Computed values

Task: estimate the HSE result for a regular Si-O bond near the interface of SiO2 on Si0.5Ge0.5(001) strained to Si (0.6 Å into the Si0.5Ge0.5 from interface 1, total charge 0, reaction: Si-O + H2 → Si-H + H-O) (remark: one path at one site in one model; not checked against measurements).
Answer: ΔE_TS vs. neutral site + H2(g) 2.56 eV and FS energy referenced to the separated reactants, neutral site and gas-phase H2 1.81 eV

Q: What does r²SCAN give for an O vacancy near the o-HfO2(100)/a-SiO2 interface (0.7 Å into the orthorhombic HfO2 from interface 1, total charge 0, reaction: among the atoms of the O vacancy + H2, a step that breaks O-Si and forms Hf-O and Hf-H) (remark: one path at one site in one model; a more direct path may be much lower; a doubtful saddle; no saddle lies above both ends; not checked against measurements)?
A: The ΔE_TS vs. neutral site + H2(g) is -0.22 eV.

Q: What does HISS give for near-interface regular Si-Si bond in Si4O5N2 on Si(001) (0.1 Å into the amorphous Si4O5N2 from interface 2, total charge 0, reaction: Si-Si + H2 → Si-H + H-Si) (remark: one path at one site in one model; more than one step, with one saddle converged; not checked against measurements)?
A: The ΔE_TS vs. neutral site + H2(g) is 2.55 eV.

Task: estimate the HSE result for an O vacancy near the o-Hf0.5Zr0.5O2(100)/a-SiO2 interface (1.8 Å into the orthorhombic Hf0.5Zr0.5O2 from interface 1, total charge 0, reaction: the O vacancy + H2 → 2 H on its cations) (remark: one path at one site in one model; an end point may not be fully relaxed; more than one step, with one saddle converged; not checked against measurements).
Answer: ΔE_TS vs. neutral site + H2(g) 0.61 eV

Task: estimate the RPBE result for a regular Hf-O bond near the interface of HfO2 on Si(001) (1.7 Å into the amorphous HfO2 from interface 1, the upper (001) face of Si against HfO2, total charge 0, reaction: among the atoms of Hf-O + H2, a step that breaks Si-O and H-H and forms Si-H, O-Hf and O-H) (remark: one path at one site in one model; a more direct path may be much lower; an end point may not be fully relaxed; more than one step, with one saddle converged; not checked against measurements).
Answer: ΔE_TS vs. neutral site + H2(g) 2.86 eV

Q: What does RPBE give for an O vacancy near the interface of amorphous Al2O3 on amorphous In3GaZn2O8 (1.4 Å into the amorphous Al2O3 from interface 2, total charge 0, reaction: the O vacancy + H2 → 2 H on its cations) (remark: one path at one site in one model; not checked against measurements)?
A: The ΔE_TS vs. neutral site + H2(g) is 1.96 eV and the FS energy referenced to the separated reactants, neutral site and gas-phase H2 is -0.08 eV.

Q: What does r²SCAN+rVV10 give for an O vacancy near the interface between amorphous Al2O3 and bixbyite In2O3(001), Al2O3 on top (0.1 Å into the bixbyite In2O3 from interface 2, total charge 0, reaction: the O vacancy + H2 → 2 H on its cations) (remark: one path at one site in one model; may include a change elsewhere in the stack; more than one step, with one saddle converged; not checked against measurements)?
A: The ΔE_TS vs. neutral site + H2(g) is 1.71 eV.

Task: estimate the HSE result for near-interfacial V_O in an amorphous HfO2/InGaZnO4 bilayer, both layers amorphous (0.5 Å into the amorphous InGaZnO4 from interface 2, total charge 0, reaction: the O vacancy + H2 → 2 H on its cations) (remark: one path at one site in one model; the H2 is bound to the site; not checked against measurements).
Answer: ΔE_TS vs. neutral site + H2(g) 1.36 eV and FS energy referenced to the separated reactants, neutral site and gas-phase H2 0.65 eV

Q: What does RPBE give for a regular Si-N bond near the interface of nitrided SiO2 on the polar faces of 4H-SiC (0.3 Å into the amorphous SiO2 from interface 1, the Si face, (0001), of 4H-SiC against nitrided SiO2, total charge 0, reaction: Si-N + H2 → Si-H + H-N) (remark: one path at one site in one model; more than one step, with one saddle converged; not checked against measurements)?
A: The ΔE_TS vs. neutral site + H2(g) is 2.63 eV.

Task: estimate the r²SCAN+rVV10 result for intact Al–O bond near the amorphous Al2O3/amorphous InGaZn4O7 interface (2.9 Å into the amorphous Al2O3 from interface 1, total charge 0, reaction: Al-O + H2 → Al-H + H-O) (remark: one path at one site in one model; not checked against measurements).
Answer: ΔE_TS vs. neutral site + H2(g) 1.21 eV and FS energy referenced to the separated reactants, neutral site and gas-phase H2 1.08 eV

Task: estimate the r²SCAN result for an O vacancy near the interface of HfO2/SiO2 on Si0.75Ge0.25(001) strained to Si (0.7 Å into the amorphous SiO2 from interface 1, the upper (001) face of Si0.75Ge0.25 against SiO2, total charge 0, reaction: Si-Si + H2 → Si-H + H-Si) (remark: one path at one site in one model; not checked against measurements).
Answer: ΔE_TS vs. neutral site + H2(g) 1.59 eV and FS energy referenced to the separated reactants, neutral site and gas-phase H2 -0.76 eV

Q: What does HISS give for an O vacancy near the o-Hf0.5Zr0.5O2(100)/a-Al2O3 interface (0.0 Å into the amorphous Al2O3 from interface 1, total charge 0, reaction: among the atoms of the O vacancy + H2, a step that breaks Al-H and Al-H and forms Zr-H and Hf-H) (remark: one path at one site in one model; a more direct path may be much lower; a higher saddle may be missing; more than one step, with one saddle converged; not checked against measurements)?
A: The ΔE_TS vs. neutral site + H2(g) is -0.27 eV.

Q: What does r²SCAN+rVV10 give for O vacancy near the amorphous SiO2/amorphous InGaZnO4 interface (model 2) (2.1 Å into the amorphous InGaZnO4 from interface 2, total charge 0, reaction: the O vacancy + H2 → 2 H on its cations) (remark: one path at one site in one model; the H2 is bound to the site; a lower spin state wasn't relaxed; not checked against measurements)?
A: The ΔE_TS vs. neutral site + H2(g) is 1.03 eV.

Task: estimate the HISS result for a regular B-N bond near the interface of h-BN on monolayer MoS2 (1.8 Å into the h-BN from interface 1, total charge 0, reaction: among the atoms of B-N + H2, a step that breaks H-H and forms B-H and N-H) (remark: one path at one site in one model; a more direct path may be much lower; an end point may not be fully relaxed; may include a change elsewhere in the stack; not checked against measurements).
Answer: ΔE_TS vs. neutral site + H2(g) 2.82 eV